the second transition state in the aqueous cleavage of the Si-O bond of Si(OSiH3)3-OSiH3 (a cluster model of SiO2) by two HF (3 further explicit waters, etchant at 1 mol/L, its parts already together, associative path; at this point: H transfer) was studied in B3LYP-D4/C-PCM, where its silicon–oxygen separation along the bond to the leaving group equals 1.655 Å and its magnitude of the imaginary wavenumber equals 464 cm-1.
One NO molecule in normal-density SiO2 continuous random network generated by bond switching (guest in the most stable position of one cell, its centre 3.14 Å from the nearest atom of the empty glass, nearest guest–host pair N–O at 3.05 Å) was studied in r²SCAN on r²SCAN+rVV10 geometries (remark: not checked against measurements; the glass is a bond-switching model; the search can miss sites where the gas takes an electron or reacts), where its solution energy E_sol (gas-phase reference, negative = bound) equals -0.14 eV.
Within r²SCAN+rVV10, wurtzite AlN with Mg on 16.7% of the cation sites and Si on 16.7% of the cation sites ((0001) film at -2% biaxial strain, one quasi-random Al32Mg8Si8N48 cell, uniform polarization reversal through the layered hexagonal structure) is found to have a transition-state volume per cation of 18.96 Å³, a c/a ratio at the transition state of 1.538 and a calculated Eg (at the transition state) of 3.58 eV.
Al on Ti's site next to interstitial H in rutile TiO2 (P42/mnm) (charge +1, spin 1/2, about C1 symmetry, nucleus: O with 2 Ti at 1.85 to 2.06 Å and 1 Al at 1.95 Å, 2.68 Å from the atom with the most spin) was studied in DD-PBE0 on HSE06 geometries (remark: the sign means little, as η is near 1), where its eQV_zz/h at the ¹⁷O nucleus equals -1.83 MHz.
Within LDA on r²SCAN+rVV10 geometries, a vacuum-separated HfO2 (100) slab containing 6 cation planes and constructed from the non-centrosymmetric orthorhombic structure (space group Pca2_1) (spontaneous polarization along c, 1×2 cell, bare surfaces, co-doped with 1 Al (on Hf) and 1 F (on O) per 51 Å², dopants in the outermost cation plane) (remark: the same calculation in r2SCAN+rVV10 missed its lab check; the doped film is only metastable with the dopants in the middle; includes a rearrangement of a face with the dopants in the middle) is found to have a segregation energy relative to the film center (negative = favorable) of -1.402 eV per Al.
Within r²SCAN molecular dynamics, one impact of a neutral 25 eV Ar atom on two-dimensional WSe2 monolayer (incident along the normal, aimed at a point 0.1 Å from the highest W atom, on a line that passes 1.84 Å from Se at the top and 1.87 Å from Se at the top, slab at 0 K) (remark: not checked against measurements; one trajectory, not a mean) is found to have a final number of broken substrate bonds of 0.00.
Within LAK on r²SCAN geometries, a Ga atom (bonded to 5 O at 1.85 to 2.28 Å) in non-crystalline In-Ga oxide of metal composition In:Ga = 3:1 (defect-free, melt-quenched sample 6) (remark: such values missed their lab check; a learned potential made the glass; the sign means little, as η is near 1) is found to have a ⁷¹Ga quadrupole coupling constant (C_Q) of 17.8 MHz.
Within DD-r²SCAN, an As_Si-Ti_Si pair in 4H-SiC (most favourable atomic arrangement for each defect charge) (remark: the pair may not be bound; not checked against measurements) is found to have a (+1/0) donor level above the valence band of 2.63 eV, a pressure coefficient of ε(+1/0) − EV of 12 meV/GPa and a pressure coefficient of the depth of the (+1/0) charge transition level below the conduction band edge of -9 meV/GPa.
Within DD-r²SCAN, a Si_As-v_As pair in zinc-blende GaAs (net magnetization 1 μB (q = +1), 0 μB (q = 0)) (remark: one charge is never the lowest (negative U); such values missed their lab check) is found to have a relaxation energy in charge state 0, from the equilibrium geometry of charge state +1 of 0.62 eV.
Within PBEsol on r²SCAN+rVV10 geometries, a ferroelectric Pca2_1 Hf0.5Zr0.5O2(111) film sandwiched between Ru(0001) electrodes under short-circuit conditions (6 cation planes thick, ordered alloy, hcp Ru strained to fit the film, abrupt single-domain model, polarization counted from cubic fluorite, with Mg in place of all the outermost cations and 1 O removed for each outermost cation at its top interface, polarized toward the top interface) (remark: not checked against measurements) is found to have a normal component of the electric field within the film (negative if directed against the polarisation) of 3.7 MV/cm.
Within rev-vdW-DF2, RuO2 adsorbed on the Al/Ru-terminated RuAl(110) surface (remark: this method missed its lab check on binding energies) is found to have a Gibbs adsorption energy within the harmonic approximation at 200 °C and 10 Pa of -3.87 eV, a Gibbs adsorption energy within the harmonic approximation at 300 °C and 10 Pa of -3.58 eV and a Gibbs adsorption energy within the harmonic approximation at 400 °C and 10 Pa of -3.30 eV.
Within B3LYP-D4/C-PCM, the first transition state in the aqueous cleavage of the Si-Si bond of Si(OH)-Si at a corner of a ten-atom cage cut from silicon and capped with H, as on a (111) face (a cluster model of silicon) by OH⁻ (3 further explicit waters, etchant at 1 mol/L, associative path; at this point: Si-O forms and H transfer) is found to have a r(Si–Si_leaving) of 2.349 Å, a magnitude of the imaginary wavenumber of 155 cm-1, a length of the forming Si–O bond of 2.457 Å and a ∠(incoming group···central atom–leaving group) of 84 degrees.